Simulation summary

With PBEsol, we obtain for Ti4Ge3Si (P21/m) a magnetic moment per atom of 0.00 Bohr magnetons per atom.

Calculations on ErMgNi (Cmcm) with r2SCAN, for its lowest face yield a surface energy of 0.84 J/m² and a WF of 3.54 eV.

With r2SCAN, we obtain for SrSm$_2$FeSe$_5$ (I4/mcm) (remark: 4f moments left out; the magnetic order is undecided) a magnetic moment per atom of 0.44 Bohr magnetons per atom.

Calculations on In3AlP4 (P-43m) with r2SCAN+rVV10 yield a Wulff shape elongation of 1, a flatness of the equilibrium crystal habit of 1, a Wulff area fraction of the main facet family of 97 %, a surface energy weighted by Wulff facet area fractions of 0.92 J/m², an energy of formation for a particle 5 nanometres in size of -0.254 eV/atom and a sphericity (Wulff construction) of 0.914.

Calculations on rock-salt LaSe (Fm-3m) with r2SCAN+rVV10 yield a ρ of 6.44 g cm⁻³, a cohesive energy of the solid of 5.74 eV/atom and a DOS at the Fermi level of 0.619 per eV per atom. As measured, LaSe (Fm-3m) has a cohesive energy of 1062 kJ/mol (extrapolated to 0 K from high temperature, Knudsen effusion mass spectrometry).

With r2SCAN+rVV10, we obtain for LiSbTe$_2$ (R-3m) a mean atomic volume of 28.1 Å3/atom.

Calculations on Hf$_4$NbC$_5$ (I4/mmm) with r2SCAN yield a shear modulus of elasticity of 205 GPa and a Young modulus of 487 GPa.

Calculations on the (001) facet of Y$_2$I$_3$ (C2/m) with r2SCAN+rVV10 yield a semilocal EA of 4.00 eV and an ionization potential (semilocal DFT) of 4.58 eV.

With r2SCAN+rVV10, we obtain for AgIn3As2Te2 (C2) a ρ of 5.78 g cm⁻³, a formation energy ΔE$_{cp}$ relative to the most competing phases of 39 meV atom⁻¹ and a cohesive energy of the solid of 3.08 eV/atom.

Calculations on Ca2NF (R-3m) with r2SCAN yield a calculated bandgap energy of 2.47 eV.

Calculations on a neutral vacancy on the Sn sublattice in KRhSn (P4/nmm) with r2SCAN yield a change in net magnetic moment per vacancy of 0.00 μB.

With PBEsol, we obtain for Zn8Ti7SiN16 (P1) a mean atomic volume of 11.6 Å3/atom.

With a search for hops corrected in HSE06 (with a learned potential, which alone relaxed some or all structures), we obtain for orthorhombic LaFeO3 (Pnma) (ion: H, by: interstitial, directions: 3) (remark: here with no correction for the supercell's size) a HSE06 3D percolation barrier for interstitial H migration of 0.499 eV.

Calculations on the (010) facet of ScInTe$_3$ (Cmc2$_1$) with r2SCAN+rVV10 yield a semilocal EA of 4.54 eV and an ionization potential (semilocal DFT) of 5.15 eV.

With HSE06, we obtain for Ba4Hf3O10 (I4/mmm) a calculated bandgap energy of 5.18 eV.

Calculations on Sr12LaCu12Sc11Se36 (C2/m) with r2SCAN yield a mean atomic volume of 23.0 Å3/atom.

With r2SCAN+rVV10, we obtain for In$_3$SbSe$_2$ (I4/mmm) a ρ of 6.73 g cm⁻³, a formation energy ΔE$_{cp}$ relative to the most competing phases of 64 meV atom⁻¹, a cohesive energy of the solid of 3.13 eV/atom and a DOS at the Fermi level of 0.30 per eV per atom.

Calculations on MgMn2Ni9 (P4/mmm) with r2SCAN yield a heat of formation of -0.14 eV/atom.

Calculations on VMo$_7$F$_{48}$ (Immm) with HSE06+D3 (remark: the magnetic order is undecided) yield a maximum local magnetic moment of 0.27 μB and a saturation magnetization of 0.01 T.

With HSE06, we obtain for Ge$_2$Ta$_2$O$_7$ (Cmc2$_1$) a calculated minimum direct band gap of 3.58 eV, a calculated E$_g$^SOC of 3.05 eV, a ρ of 7.04 g cm⁻³ and a formation energy ΔE$_{cp}$ relative to the most competing phases of 157 meV atom⁻¹.

With r2SCAN, we obtain for Sc15CrC8 (P3m1) a calculated bandgap energy of 0.00 eV.

With r2SCAN, we obtain for Zn2Mn3O8 (P63mc) a maximum local magnetic moment of 2.49 μB, a saturation magnetization of 0.80 T and an energetic preference for ferromagnetism over the lowest-lying alternative ordering of 0.6 meV per magnetic atom.

With r2SCAN, we obtain for olivine-type Mg$_2$SiSe$_4$ a mean atomic volume of 23.4 Å3/atom.

Calculations on Ra3WN4 (Pbca) with r2SCAN yield a mean atomic volume of 23.3 Å3/atom.

Calculations on Sr$_2$MoO$_4$ (Cmce) with r2SCAN+U+rVV10 yield a heat of formation of -2.79 eV/atom.

With r2SCAN, we obtain for a neutral Ga vacancy in Y3RuGa3 (C2/m) (Ga-rich) a formation enthalpy of 2.32 eV.

With r2SCAN, we obtain for the (20-1) facet of Zr$_2$RhGe$_2$ (C2/m) a γ$_{surf}$ of 1.46 J/m².

Calculations on Ba$_3$VO$_6$ (Cmc2$_1$) with HSE06 yield a calculated minimum direct band gap of 1.15 eV.

Calculations on Pm$_2$Eu (I4/mmm) with r2SCAN (remark: 4f levels left out) yield a calculated bandgap energy of 0.00 eV.

With r2SCAN+rVV10, we obtain for dolomite-type SrMg(CO$_3$)$_2$ a mean atomic volume of 11.3 Å3/atom.

Calculations on the (211) facet of antiperovskite Sr$_3$PbO (Pm-3m) with r2SCAN yield a r2SCAN molecular adsorption energy of NH$_3$ of -0.79 eV.

With r2SCAN, we obtain for NaRh2Sn (P63/mmc) (no spin) a mean atomic volume of 17.9 Å3/atom.